Simulation summary

hydrogenated a-SiCN containing 39 atom % H (Si36N22C28H54 supercell), reaction Si-N + H2 → Si-H + H-N of one molecule with one Si-N bond, one typical 1.77 Å Si–N bond, bonded neighbours: 1 N and 3 C for the target Si, 3 Si for the outgoing N, whose back-bonds lie at 113° and 119° to the bond by r2SCAN+rVV10 (remark: not checked against measurements; the glass is a bond-switching model) → E(pre-reaction complex) − E(empty glass) − E(free molecule) -0.08 eV